First-principles data

Formula & Symmetry & System & Functional & Remark & Substitution energy [eV] \\
\hline
La2CuO4 & Cmce & K substituting for La, 1 in 8 & HSE06 & - & 6.01 \\
Zr3O & No. 167 & Zr-site Co (Co_Zr), 1 out of 24 & HSE06 & doubtful: it includes the strain energy of another functional's geometry & 1.74 \\
LaPd6Si4 & No. 187 & Si-site Ga (Ga_Si) (9-fold site), 1 out of 12 & r²SCAN+rVV10 & - & -0.07 \\
PuSe & Fm-3m & Hf substituting for Pu, 1 in 16 & vdW-DF2 & doubtful: it includes the strain energy of another functional's geometry & 1.90 \\
CuAlTe2 & I-42d & Ag substituting for Cu, 1 in 8 & LDA & doubtful: it includes the strain energy of another functional's geometry & -0.02 \\
Ti2V3C4 & C2/m & Cr substituting for V (5-fold site), 1 in 9 & r²SCAN & - & 1.38 \\
ordered CdSe0.125Te0.875 & No. 156 & Te-site P (P_Te) (site 1 of 7), 1 out of 21 & r²SCAN & - & 1.76 \\
CuAuSn & No. 139 & Cu-site Li (Li_Cu), 1 out of 10 & PET-MAD-S 1.6 (machine-learned potential) & - & -0.99 \\
Mg2Hf2Pt3 & No. 166 & Hf-site Ta (Ta_Hf), 1 out of 8 & MS-B86bl & doubtful: it includes the strain energy of another functional's geometry & 1.57 \\
Sr2Cu3O5 & Cmmm & Lu substituting for Sr, 1 in 8 & HSE06 & doubtful: it includes the strain energy of another functional's geometry & -2.23 \\
Ga4N3As & No. 6 & As-site Sb (Sb_As), 1 out of 4 & r²SCAN & - & 2.26 \\
Y8P3Se4S & R-3m & Sc substituting for Y (next to 2 P, 1 S and 3 Se), 1 in 16 & r²SCAN+SOC & doubtful: it includes the strain energy of another functional's geometry & 0.54 \\